Computed values

rhombohedral Zn2Cd2Se3Te in R3m, #160, (11-20) surface plane, d_slab = 6.3 Å / r2SCAN / electron affinity (EA): 3.80 eV